DFT results

compound, symmetry, system, method, remark, result
BeLiP, "P4/nmm, #129", "uniaxial strain ∥ [001]: +1.5%, transverse dimensions constant", PET-OMAD-S (machine-learned potential), -, "elastic strain energy 0.967 meV atom⁻¹; σ (uniaxial, tension positive) 1.621 GPa"
Ca4RbKCs2Sb4, "I4mm, #107", -1.5% axial strain in the [100] direction, DFT-LDA, -, "elastic strain energy 0.940 meV atom⁻¹; σ (uniaxial, tension positive) -0.519 GPa"
ZrGeO4, Cmmm, -1.5% biaxial strain in the (001) plane, WC, -, elastic strain energy 6.361 meV atom⁻¹; average in-plane stress (tensile positive) -5.987 GPa
GeSi5, "P3m1, #156", -0.75% biaxial strain parallel to (0001), DFT-LDA, -, elastic strain energy 1.571 meV atom⁻¹; average in-plane stress (tensile positive) -1.670 GPa
Ba2Rh2Zn, R-3m, -1.6% biaxial strain in the (0001) plane, GGA-PBEsol, doubtful: two programs disagree under PBEsol, elastic strain energy -1.023 meV atom⁻¹
Ge2SeTe, R3m, +2% biaxial strain in the (0001) plane, DFT-LDA, -, elastic strain energy 5.695 meV atom⁻¹; average in-plane stress (tensile positive) 1.793 GPa
RbLi2SbBr6, R-3, -1.6% biaxial strain in the (0001) plane, GGA-PBEsol, -, elastic strain energy 1.863 meV atom⁻¹; average in-plane stress (tensile positive) -0.577 GPa
TiHfO4, "I41md, #109", +2.4% axial strain in the [001] direction, rev-vdW-DF2, -, "elastic strain energy 7.476 meV atom⁻¹; σ (uniaxial, tension positive) 8.693 GPa"